Simulation summary

formula  symmetry  case  functional  remark  result
gaseous AuF2  -  name: gold difluoride  CCSD(T)//ωB97X-D3(BJ)  not checked against measurements; not a one-electron transition, so may not be a spectrum's first strong band  vertical ionization energy 12.21 eV
3C-SiC  F-43m  Ag on C's site  HSE  less sure for a partly filled d or f shell  triple donor level (3+/2+) above Ev 1.14 eV; triple donor level (3+/2+) below Ec 1.09 eV; double donor level (2+/+) above Ev 1.64 eV; double donor level (2+/+) below Ec 0.58 eV
bare TiN(100)  -  reaction Mo(PhEt)2 → C16H19Mo* + H* (by C-H scission, on the surface's metal atoms; Mo(PhEt)2 = bis(ethylbenzene)molybdenum) at a full inhibitor layer of 3-hexyne (bound by hexyne → C6H9* + ½ H2; 2.8 per nm²), less one molecule per cell,, 1.78 nm² cell, gas at 10 Pa  transition-state theory on optB88-vdW//r2SCAN+rVV10  not checked against measurements; a spectator ligand has slipped on or left its metal; a structure isn't fully relaxed; an unconfirmed saddle; assumes that the H is carried off; with estimated vibrations  log10 of the net rate per site in s⁻¹ at 150 °C, ignoring competing reactions -4.4; log10 of the net rate per site in s⁻¹ at 250 °C, ignoring competing reactions -3.9; log10 of the net rate per site in s⁻¹ at 350 °C, ignoring competing reactions -3.6
N on O's site in amorphous In-Ga-Zn oxide (In:Ga:Zn = 2:1:3)  -  at an O site originally bonded to In at 2.19 Å, In at 2.22 Å, In at 2.23 Å, In at 2.25 Å  DD-PBE0  a learned potential made the glass; not checked against measurements, and a related check on crystals missed; a single hole may be bound too weakly; one site in one model; includes a lasting rearrangement of the glass  defect correlation energy U_eff 0.02 eV
Si-terminated bare CoSi₂(111) surface (outermost trilayer Si-Co-Si)  -  surface Co atom (bonded to H and 7 Si; 0.5 Å below the adsorbate-free surface's top heavy atom; one of 2 alike) beside reacted trisilylamine (split into H7NSi3 (on Co and Si), H (on Co) and H (on Co and Si)), coverage 0.91 × 10¹⁴ cm⁻²  PBEsol ΔSCF on r2SCAN+rVV10 geometries  its lab check passed, but had no case like this; its calibration, in a metal, may not carry over; other products may be lower  Co 2p3/2 core-electron binding energy (CEBE) from EF on a scale anchored to one measured line 778.58 eV
beta-Si3N4  P63/m  interstitial N, charge 0, spin 1/2, about Cs symmetry, nucleus: Si with 4 N at 1.70 to 1.71 Å, 2.81 Å from the atom with the most spin  DD-PBE0 on HSE06 geometries  -  Voronoi atomic spin population ρ 0.008 electrons
gas-phase addition of HCHO to OsO₄ to form OsO₂(HCOO)(OH)  -  -  PW6B95-D3(BJ)//ωB97X-D3(BJ)  not checked against measurements  molar reaction enthalpy ΔrH at T = 298 K -157.7 kJ mol⁻¹
bare tungsten(110)  -  bis(tert-butylimido)bis(dimethylamido)molybdenum adsorbed on a full inhibitor layer of (dimethylamino)trimethylsilane (bound by SiMe3(NMe2) → SiC5H14N* + ½ H2; 2.0 per nm²), surface cell area 1.48 nm²  transition-state theory on r2SCAN+rVV10  not checked against measurements; with estimated vibrations  base-10 logarithm of the rate constant for desorption of the intact molecule in s⁻¹ at 150 °C 12.7
gas-phase reaction Si2H6 + NH3 → SiH2(SiH3)(NH2) + H2  -  -  transition-state theory on PBE0-D3(BJ)  not checked against measurements; the barrier from the reactants' complex may be much higher  common logarithm of the pseudo-unimolecular rate constant in s⁻¹ at 200 °C with the co-reactant at 100 Pa -13.1; common logarithm of the pseudo-unimolecular rate constant in s⁻¹ at 300 °C with the co-reactant at 100 Pa -10.3; common logarithm of the pseudo-unimolecular rate constant in s⁻¹ at 400 °C with the co-reactant at 100 Pa -8.2
the reaction Si3H8* → SiH3SiH2* + SiH3* on Mo/Si-terminated tetragonal MoSi2(110)  -  -  harmonic transition-state theory on optB88-vdW//rev-vdW-DF2  the same calculation in rev-vdW-DF2 missed its lab check on barriers; an adsorbate has partly split; it probably has a faster way to split  log10 of the forward rate constant in s⁻¹ at 200 °C 11.6; log10 of the forward rate constant in s⁻¹ at 300 °C 11.7; log10 of the forward rate constant in s⁻¹ at 400 °C 11.8; common logarithm of the rate constant of the back reaction in s⁻¹ per site, at 300 °C and unit coverages 10.9
WSi₂  #139  randomly placed W atoms on Si sites, Si-site fraction 18%, overall site fraction 12.2/100  r2SCAN on PBEsol geometries  a cell changed shape, which a film might not allow  approximate relative contribution of tungsten to the PDOS at EF 90 %; approximate relative contribution of silicon to the PDOS at EF 10 %
the reaction acac* + CH3OH* → Hacac* + CH3O* on Mo(110)  -  Hacac: acetylacetone (enol), acac: acetylacetonate  r2SCAN+rVV10//rev-vdW-DF2  the same calculation in rev-vdW-DF2 missed its lab check; a lower minimum lies just before the saddle  barrier height from the separately adsorbed reactants 0.16 eV